Simulation summary

RuNiGe2 (010) surface in Pmc21, t_film = 12.3 Å by PBEsol → density of states N(E) averaged over approximately E_F ± 0.2 eV 0.508 states/eV per atom